At the r2SCAN level, substitutional arsenic on the silicon site in C3Si (P3m1) (1 out of 9) shows a ΔE_sub of 4.0 eV. At the MACE-MPA-0 (machine-learned potential) level, substitutional tin on the indium site in cubic In2Ge2O7 (1 out of 8) shows a ΔE_sub of 0.6 eV. According to PBEsol, substitutional strontium on the potassium site in K2Na3Br5 (I4/mmm) (1 out of 10) has a ΔE_sub of 0.6 eV. At the PBE level, substitutional bismuth on the germanium site in SiGe (Imm2) (1 out of 16) (remark: doubtful: it includes the strain energy of another functional's geometry) shows a ΔE_sub of 1.3 eV. According to PBEsol, Hf substituting for Zr in ZrWC2 (R-3m) (1 in 7) (remark: doubtful) has a ΔE_sub of -0.2 eV. At the rVV10 level, substitutional indium on the cadmium site in CdAs2 (I4_122) (1 out of 8) (remark: doubtful: it includes the strain energy of another functional's geometry) shows a ΔE_sub of 0.1 eV. At the PBEsol level, substitutional boron on the silicon site (site 4 of 10) in Ge2Si5 (R3m) (1 out of 30) (remark: doubtful) shows a ΔE_sub of 0.7 eV. According to PBEsol+D3(BJ), substitutional sulfur on the bromine site in Cs2ClBr (R-3m) (1 out of 7) (remark: doubtful: it includes the strain energy of another functional's geometry) has a ΔE_sub of 3.3 eV. According to RPBE, substitutional nitrogen on the oxygen site in η-carbide-type Zr4Pd2O (1 out of 4) (remark: doubtful: it includes the strain energy of another functional's geometry) has a ΔE_sub of 1.2 eV. At the LDA level, substitutional zirconium on the tantalum site in TaMo4 (I4/m) (1 out of 5) (remark: doubtful) shows a ΔE_sub of 0.4 eV. At the AM05 level, substitutional platinum on the copper site (4-fold site) in Cu4SnAs10 (R3m) (1 out of 8) (remark: doubtful: it includes the strain energy of another functional's geometry) shows a ΔE_sub of 0.2 eV. According to PBEsol, substitutional tantalum on the niobium site in NbSiC2 (P3m1) (1 out of 9) has a ΔE_sub of -0.1 eV. According to LDA, Bi substituting for Ta in TiTaCN (R3m) (1 in 7) (remark: doubtful: it includes the strain energy of another functional's geometry) has a ΔE_sub of 7.6 eV. According to PET-OMAD-S (machine-learned potential), Cu substituting for Zn in CsCl-type LaZn (Pm-3m) (1 in 16) has a ΔE_sub of 0.3 eV. According to r2SCAN, Al substituting for Ge in Ti3VSi2Ge2 (Pmmm) (1 in 8) has a ΔE_sub of 0.0 eV. According to PBE, substitutional antimony on the tellurium site (site 1 of 6) in CdHgZnTe3 (P1) (1 out of 18) (remark: doubtful: it includes the strain energy of another functional's geometry) has a ΔE_sub of 1.3 eV. At the LDA level, substitutional mercury on the gallium site in GaP (P3m1) (1 out of 18) (remark: doubtful: it includes the strain energy of another functional's geometry) shows a ΔE_sub of 1.7 eV. At the PET-OMat-S (machine-learned potential) level, substitutional tungsten on the molybdenum site in TaMoSe4 (P-6m2) (1 out of 4) (remark: doubtful: it includes the strain energy of another functional's geometry) shows a ΔE_sub of 0.4 eV. According to PET-OMat-S (machine-learned potential), substitutional phosphorus on the sulfur site in Zr2CS MAX phase (1 out of 8) has a ΔE_sub of 0.9 eV. At the SevenNet-0 (machine-learned potential) level, substitutional zirconium on the titanium site in TiAlO3 (R-3) (1 out of 8) shows a ΔE_sub of 0.0 eV. According to rev-vdW-DF2, substitutional bismuth on the tellurium site in MoSeTe (P6_3mc) (1 out of 8) has a ΔE_sub of 1.3 eV. According to AM05, Ag substituting for Mn in MnAl2O4 spinel (Fd-3m) (1 in 8) (remark: doubtful: it includes the strain energy of another functional's geometry) has a ΔE_sub of 3.1 eV. According to PW91, substitutional antimony on the silicon site in cubic BaSi2 (1 out of 16) (remark: doubtful: it includes the strain energy of another functional's geometry) has a ΔE_sub of 0.0 eV. According to PET-OMat-S (machine-learned potential), Bi substituting for Te in Sn2S2SeTe (P3m1) (under -0.75% of biaxial strain in the (0001) plane (on the ordered crystal's own axes), 1 in 4) (remark: doubtful: it includes the strain energy of another functional's geometry) has a ΔE_sub of -0.1 eV.